GGA-PBE predicts that an atomically thin sheet of ordered GeTe$_{0.5}$Se$_{0.5}$ has a ΔE$_f$ of -0.11 eV atom⁻¹.
r²SCAN+D3(BJ) predicts that an atomically thin sheet of monoclinic Pt$_2$SnS$_6$ (C2/m) (1 layer thick) has an energy of cleavage of 0.32 J/m².
rSCAN gives the (11$\bar{2}$0) surface of rhombohedral ordered In$_{0.4}$Ga$_{0.6}$P (R3m) (4.0-Å-thick slab) a VBM depth below vacuum of 5.79 eV.
GGA-PBE predicts that a $\mathrm{Ge_{Si}}$ center (4-fold site) in monoclinic Si$_3$Se$_2$O$_4$ (C2) (substitution level 1/9) has a ΔE$_{sub}$ of 1.77 eV.
LDA predicts that the (11-20) surface of Ge2SiC (R3m) (3.5 Å film) has a surface energy of 0.87 J/m².
r²SCAN predicts that the (010) surface of orthorhombic ScGdSi$_2$ (Amm2) (8.3-Å-thick slab) (remark: doubtful: it includes the strain energy of another functional's geometry) has a surface energy of 1.65 J/m².
RPBE predicts that monoclinic AlCo$_8$Nb$_3$ (C2/m) (remark: doubtful: it includes the strain energy of another functional's geometry) has a ΔE$_f$ of -0.20 eV atom⁻¹.
GGA-PBEsol gives a $\mathrm{Si_{In}}$ center (next to 4 Sb) in trigonal AlIn$_2$AsSb$_2$ (P3m1) (dopant: Si, 25%) (remark: doubtful) a DOS within ~0.4 eV of E$_F$ of 0.184 states/eV per atom.
r²SCAN gives orthorhombic Cu$_6$SbAsSe$_8$ (Amm2) a cell volume per atom of 22.0 Å3/atom.
MACE-MPA-0 (machine-learned potential) predicts that the (111) surface of antifluorite K$_2$S (8.3-Å-thick slab) has a surface energy of 0.19 J/m².
GGA-PBEsol predicts that the (10$\bar{1}$0) surface of trigonal TiHf$_2$C$_3$ (P$\bar{3}$m1) (8.3-Å-thick slab) has a surface energy of 4.19 J/m².
PET-OMat-S (machine-learned potential) gives the (110) surface of tetragonal MoN (I4/mmm) (8.0-Å-thick slab) a surface energy of 1.65 J/m².